Calculated properties

At the GGA-PBEsol level, the Ti-Ir-Co-Al compound Ti$_{3}$Ir$_{2}$CoAl$_{3}$ (space group P-62m) shows a total magnetic moment per atom of 0.0 Bohr magnetons per atom.